Computed values

wurtzite CdTe [P63mc], -1% biaxial strain in the (0001) plane
functional: SevenNet-0 (machine-learned potential)
softest optical mode frequency at q = 0 (negative if unstable): 29.78 cm^-1

Mn₂FeNi₃ intermetallic [#47]
functional: MEAM (force field)
softest optical mode frequency at q = 0 (negative if unstable): 96.29 cm^-1

Ta2MoLi [Fm-3m]
functional: PBE
softest optical mode frequency at q = 0 (negative if unstable): 101.4 cm^-1

Fe₄Co₃Ni intermetallic [#65]
functional: EAM (force field)
softest optical mode frequency at q = 0 (negative if unstable): 122.0 cm^-1

titanium scandium aluminum oxide (TiScAl₂O₆) [#146]
functional: SevenNet-0 (machine-learned potential)
softest optical mode frequency at q = 0 (negative if unstable): 200.8 cm^-1

Hg₂Zn₂S₃Se [#156]
functional: SevenNet-l3i5 (machine-learned potential)
softest optical mode frequency at q = 0 (negative if unstable): 24.36 cm^-1

CuAu-ordered Ga2SbAs [P-4m2]
functional: r2SCAN
remark: doubtful
softest optical mode frequency at q = 0 (negative if unstable): 67.31 cm^-1

MoSi2-type AlAu₂
functional: PBEsol
softest optical mode frequency at q = 0 (negative if unstable): 92.53 cm^-1

ZrTi2Mo3N6 [P3m1]
functional: SevenNet-l3i5 (machine-learned potential)
softest optical mode frequency at q = 0 (negative if unstable): -75.01 cm^-1

Ga₂Al₂P₃Sb [#6]
functional: r2SCAN
softest optical mode frequency at q = 0 (negative if unstable): 71.13 cm^-1

hexagonal-diamond germanium [#194], +1% uniaxial strain along [11-20]
functional: Tersoff (force field)
softest optical mode frequency at q = 0 (negative if unstable): 109.7 cm^-1

barium hexaboride [#221], -3.6% biaxial strain in the (110) plane
functional: r2SCAN
softest optical mode frequency at q = 0 (negative if unstable): 189.1 cm^-1

ordered Mg₀.₈Cd₀.₂O [#71], at 2 GPa
functional: PBEsol
softest optical mode frequency at q = 0 (negative if unstable): 106.6 cm^-1

ordered Cd₀.₅Zn₀.₅S [#115]
functional: r2SCAN+D3(BJ)-ATM
softest optical mode frequency at q = 0 (negative if unstable): 69.02 cm^-1

ZrSi₃C₄ [#160]
functional: PET-OMAD-S+D3(BJ) (machine-learned potential)
softest optical mode frequency at q = 0 (negative if unstable): -80.53 cm^-1

rock-salt HfC [Fm-3m], +0.5% uniaxial strain along [001]
functional: SevenNet-l3i5 (machine-learned potential)
softest optical mode frequency at q = 0 (negative if unstable): 296.8 cm^-1

SnGeO₂Te₂ [#65]
functional: SevenNet-0 (machine-learned potential)
softest optical mode frequency at q = 0 (negative if unstable): -156.8 cm^-1

SrMnO3 [P63/mmc], on the lattice of BaMnO3
functional: r2SCAN
softest optical mode frequency at q = 0 (negative if unstable): -93.99 cm^-1

OsTeSe [#31]
functional: MACE-MPA-0 (machine-learned potential)
softest optical mode frequency at q = 0 (negative if unstable): 87.24 cm^-1

CdHgSSe [R3m], at 2 GPa
functional: Stillinger-Weber (force field)
softest optical mode frequency at q = 0 (negative if unstable): 68.47 cm^-1

lithium bismuthate [#148]
functional: SevenNet-0+D3(BJ) (machine-learned potential)
softest optical mode frequency at q = 0 (negative if unstable): 86.73 cm^-1

Al3PAs2 [P3m1]
functional: PBE+D3(BJ)
softest optical mode frequency at q = 0 (negative if unstable): 67.20 cm^-1

lead(IV) sulfide [#137]
functional: PET-MAD-S 1.6+D3(BJ) (machine-learned potential)
softest optical mode frequency at q = 0 (negative if unstable): 39.17 cm^-1

nickel monosilicide [#59], -3% uniaxial strain along [001]
functional: r2SCAN
softest optical mode frequency at q = 0 (negative if unstable): 194.0 cm^-1